MgRhSi2 (space group P21/m) by r2SCAN (remark: doubtful: it includes the strain energy of another functional's geometry) → energy of formation -0.5 eV/atom
hafnium tungstate (space group P-3m1) by r2SCAN+D3(BJ) → energy of formation -2.7 eV/atom
RbInBiH (space group P3m1) by r2SCAN (remark: doubtful: it includes the strain energy of another functional's geometry) → energy of formation -0.3 eV/atom
W2TiSe4Te2 (space group P3m1) by mBEEF (remark: doubtful: it includes the strain energy of another functional's geometry) → energy of formation -0.5 eV/atom
In7Ge5 (space group Pmm2) by r2SCAN+SOC → energy of formation 0.2 eV/atom
Mg3Pb3Cu4In4 (space group Cm), ordered Cm structure with 88% unlike-atom pairs by PET-OMAD-S (machine-learned potential) → energy of formation 0.1 eV/atom
Zr2Co2GeSb (space group I-42d) by PBEsol → energy of formation -0.7 eV/atom
CoAu7Si2 (space group I4/mmm) by MACE-MPA-0 (machine-learned potential) → energy of formation 0.1 eV/atom
In2AgSb (space group Amm2) by LDA (remark: doubtful: it includes the strain energy of another functional's geometry) → energy of formation 0.1 eV/atom
Ca5In4Sn (space group P4/mmm) by AM05 (remark: doubtful: it includes the strain energy of another functional's geometry) → energy of formation -0.5 eV/atom
rhombohedral lanthanum aluminum oxide (space group R-3c) by MS1 → energy of formation -3.5 eV/atom; vs experimental value: formation enthalpy = -3588 kJ/mol for La2Al2O6 (298 K)
Ru4Co2NiAl7 (space group C2/m) by r2SCAN (remark: doubtful: it includes the strain energy of another functional's geometry) → energy of formation -0.7 eV/atom
CoPO (space group P2_13) by PBEsol → energy of formation -1.1 eV/atom
Cd2Al2S4Se (space group P-3m1) by r2SCAN+D3(BJ) → energy of formation -1.0 eV/atom
In2B3NSb4 (space group R3m) by MACE-MPA-0 (machine-learned potential) → energy of formation 0.5 eV/atom
Fe2Pd9Bi (space group I4/mmm), ordered I4/mmm structure with 56% unlike-atom pairs by r2SCAN → energy of formation -0.2 eV/atom